Simulation summary

r2SCAN predicts that WBeB (space group Cmcm) has a ΔHf of -0.01 eV atom⁻¹. r2SCAN gives Si6B7P7H36 (space group No. 146) a ΔHf of -0.10 eV atom⁻¹. r²SCAN+rVV10 gives Te2S5 (space group P212121) a ΔHf of 0.04 eV atom⁻¹. r²SCAN+rVV10 predicts that Cu2AgPO4 (space group No. 1) has a ΔHf of -1.34 eV atom⁻¹. r2SCAN gives Ca3PaHf3TaO14 (space group R-3m) a ΔHf of -3.64 eV atom⁻¹. r2SCAN predicts that BaGa2GeTe5 (space group P-1) has a ΔHf of -0.71 eV atom⁻¹. r²SCAN+rVV10 gives Bi2GaSnTe6 (bismuth gallium tin telluride) (space group No. 11) a ΔHf of -0.27 eV atom⁻¹. r2SCAN predicts that bct tin (space group No. 139) has a ΔHf of 0.23 eV atom⁻¹. Measurements on it find a formation enthalpy of -0.5 kcal/mol (II). r²SCAN+rVV10 predicts that PmP2O6Br (space group P21/c) has a ΔHf of -2.65 eV atom⁻¹. r2SCAN gives Ti3VN5 (titanium vanadium nitride) (space group No. 8) a ΔHf of -1.57 eV atom⁻¹. r2SCAN gives indium(I) oxide (space group No. 72) a ΔHf of -0.91 eV atom⁻¹. r2SCAN gives Ag2MgO2 (silver magnesium oxide) (space group No. 2) a ΔHf of -1.22 eV atom⁻¹. HSE06 predicts that IrMgBiNaO6 (space group No. 146) has a ΔHf of -1.31 eV atom⁻¹. r²SCAN+rVV10 predicts that RbB4CN3 (space group No. 187) has a ΔHf of -1.00 eV atom⁻¹. r2SCAN gives intermetallic Mn2Pd (space group No. 63) a ΔHf of -0.34 eV atom⁻¹. r2SCAN predicts that intermetallic CuGa2 (space group No. 225) has a ΔHf of -0.10 eV atom⁻¹. r2SCAN gives Y2NiRh3Ge4 (yttrium nickel rhodium germanide) (space group No. 115) a ΔHf of -0.88 eV atom⁻¹. r2SCAN gives calcium magnesium oxide (space group No. 59) a ΔHf of -3.00 eV atom⁻¹. r²SCAN+rVV10 gives Pd2S (space group Immm) a ΔHf of -0.06 eV atom⁻¹. r2SCAN gives WLi3O5H (space group No. 2) a ΔHf of -2.09 eV atom⁻¹. r²SCAN+rVV10 gives Ag5S3 (space group I4/m) a ΔHf of -0.10 eV atom⁻¹. r2SCAN gives GaRuO4 (gallium ruthenium oxide) (space group No. 109) a ΔHf of -1.47 eV atom⁻¹. r²SCAN+U predicts that ZnFeScO4 (space group P4122) has a ΔHf of -2.48 eV atom⁻¹. HSE06 gives Ir6AlPt2Cu3S16 (space group No. 121) a ΔHf of -0.61 eV atom⁻¹. r2SCAN gives NiCrGdSmSi4 (space group No. 59) a ΔHf of -0.73 eV atom⁻¹. r2SCAN predicts that Zr2Mo2Si (zirconium molybdenum silicide) (space group No. 2) has a ΔHf of -0.46 eV atom⁻¹. B3LYP gives Ti2AlLa4KO12 (space group No. 123) a ΔHf of -3.46 eV atom⁻¹. r²SCAN+U predicts that Mo8O21 (molybdenum oxide) (space group No. 5) has a ΔHf of -1.88 eV atom⁻¹. r2SCAN predicts that SrZr3CS5 (space group P-1) has a ΔHf of -1.72 eV atom⁻¹. r²SCAN+rVV10 predicts that intermetallic Ni3In2 (space group No. 194) (no spin) has a ΔHf of -0.16 eV atom⁻¹. r²SCAN+rVV10 gives intermetallic Mo3Bi (space group No. 129) a ΔHf of 0.04 eV atom⁻¹. r²SCAN+rVV10 predicts that V3PdSb3 (vanadium palladium antimonide) (space group No. 151) has a ΔHf of -0.30 eV atom⁻¹.